Mg2SnSiN4 in I-4, (100) surface, 11.8 Å film by HSE06@PBE => theoretical VBM–CBM gap 0.58 eV
orthorhombic magnesium silicon nitride by HSE06@PBE => theoretical VBM–CBM gap 5.49 eV [expt.: band gap 5.6 eV (X-ray emission and absorption)]
tungsten molybdenum sulfide W2MoS6 in Cm, monoclinic by HSE06@PBE => theoretical VBM–CBM gap 1.35 eV
Ti2Ag intermetallic in I4/mmm, tetragonal, (110) slab, 10.4 Å thick film by WC => theoretical VBM–CBM gap 0.00 eV